Compound; Space group; Case; Theory; Remark; Result; experiment
CaI2; P42/mnm; -; GLLB-SC; -; calculated electronic band gap 6.02 eV; CaI2 (P-3m1): band gap = 6.0 eV
SnWMoS6; Cm; +2% uniaxial strain along [010]; MACE-MPA-0+D3(BJ) (machine-learned potential); -; cell volume per atom 19.7 Å^3/atom; -
Ti2Ge; P4/nmm; -; r²SCAN; -; cell volume per atom 16.2 Å^3/atom; -
BaPtGa; P6_3/mmc; -; r²SCAN; -; calculated electronic band gap 0.00 eV; -
TiNb; Pm-3m; -; mBEEF; -; calculated electronic band gap 0.00 eV; -
Zr3RuZn2; P4/mmm; -; r²SCAN; -; "lattice constant a 3.298 Å; unit-cell edge length c 9.926 Å; density 7.777 g/cm3; mean distance to the closest neighbouring atom 2.849 Å"; -
V2MoTe6; C2/m; -0.75% uniaxial strain along [010]; r2SCAN+D3(BJ); -; softest optical mode frequency at q = 0 (negative if unstable) 57.61 cm⁻¹; -
Sc2Sb; P4/nmm; -; GGA-PBEsol; -; average DOS within approximately ±0.4 eV of the Fermi level 0.855 states/eV per atom; -
rhombohedral BaTiO3; R3m; +1.6% biaxial strain in the (11-20) plane; BEEF-vdW; -; "E(ε) − E(0) 3.857 meV/atom; average in-plane stress (tensile positive) 3.026 GPa"; -
AlB2-type MnB2; -; -0.75% uniaxial strain along [1-100]; r²SCAN; -; calculated electronic band gap 0.00 eV; unstrained MnB2 (P6/mmm): band gap = 0 eV (a metal, no gap)
Rb2VF4; I4/mmm; +1% biaxial strain in the (001) plane, other dimensions held; HSE; -; calculated electronic band gap 3.20 eV; -
ScZn2SbS6; R3; -; r²SCAN; doubtful; "mean clamped-ion dielectric constant 10.44; isotropically averaged refractive index n(λ → ∞) 3.231"; -
SnPbSi2; R3m; -; GGA-PBEsol; doubtful: the cell and its end members may not have kept one structure; ΔE_mix vs. R3m SnSi3 and R3m SnPb3 142.2 meV/atom; -
SnGeCO6; P312; -; revPBE0; -; calculated electronic band gap 3.53 eV; -
Cu3Au-type Ni3Mn; -; on the lattice of Ni3Pd; r²SCAN; -; "average DOS within approximately ±0.2 eV of the Fermi level 0.506 states/eV per atom; degree of spin polarisation around EF -37.25 %; maximum atom-resolved spin moment 3.700 μB"; unstrained Ni3Mn (Pm-3m): ordered moment = 3.2 μB (for Mn, ordered alloy)
Sr2Au3Ge; R-3m; +1.5% biaxial strain in the (0001) plane; r2SCAN-L; -; cell volume per atom 23.6 Å^3/atom; -
In2Ga2S5Se; C2; -3% uniaxial strain along [100]; HSE; -; cell volume per atom 20.5 Å^3/atom; -
NiO2F2; P-1; -; rVV10; -; calculated electronic band gap 0.70 eV; -
InGa3Al3As7; R3m; -; r²SCAN; without LO-TO splitting; highest optical phonon frequency at Γ 384 cm⁻¹; -
RuPdSi; F-43m; -; PET-OMAD-S (machine-learned potential); without LO-TO splitting; highest optical phonon frequency at Γ 368 cm⁻¹; -
YPd4Ag; F-43m; -; DFT-LDA; -; average DOS within approximately ±0.2 eV of the Fermi level 0.758 states/eV per atom; -
SrCu2SiSSe3; P1; -; r²SCAN; -; longest Si–neighbour distance in the first coordination sphere 2.302 Å; -
CaMgVI6; P312; -; PET-OMat-S+D3(BJ) (machine-learned potential); -; formation enthalpy -1.34 eV/atom; -
TbRu2B2; I4/mmm; -; r²SCAN; -; cell volume per atom 14.8 Å^3/atom; -
ZrMg2Ga; I4/mmm; on the lattice of ZrIn2Ga; HSEsol; -; "average DOS within approximately ±0.2 eV of the Fermi level 0.812 states/eV per atom; Fermi-surface average of vF 3.843 10⁵ m/s"; -
CuTlGeS4; I-4; -; r²SCAN; -; cell volume per atom 23.1 Å^3/atom; -
Mg2Cd3S3Se2; R3m; -3% biaxial strain in the (0001) plane; HSE; without LO-TO splitting; highest optical phonon frequency at Γ 376 cm⁻¹; -
Au3Sn2In; P-6m2; -; MS-PBEl; doubtful: it relaxed to a cell whose proportions differ from the given one's by over 8%; average DOS within approximately ±0.2 eV of the Fermi level 0.363 states/eV per atom; -
Mg2La4TlGaN2; I4/mmm; -; optPBE-vdW; -; "average DOS within approximately ±0.4 eV of the Fermi level 0.498 states/eV per atom; polycrystalline shear modulus in the Voigt-Reuss-Hill approximation 41.98 GPa; E_VRH 104.5 GPa; ω_max(Γ) of the simulation cell 390.4 cm⁻¹; ν_VRH 0.245; aggregate compressional wave velocity VP 4.420 km s⁻¹"; -
6R-PbI2; R-3m; -; MGGAC; -; calculated lowest direct band-gap energy E_dir 3.109 eV; PbI2 (P-3m1): band gap = 2.3 eV
Ti6PtTe2; P-62m; -; GGA-PBEsol; -; "average DOS within approximately ±0.2 eV of the Fermi level 0.733 states/eV per atom; polycrystalline shear modulus in the Voigt-Reuss-Hill approximation 57.57 GPa; E_VRH 151.4 GPa; elastic tensor component C11 220.0 GPa; elastic tensor component C12 113.6 GPa; elastic tensor component C13 93.69 GPa"; -
Al5AsSb4; R3m; -; mBEEF; -; electron effective mass 0.16 m₀; -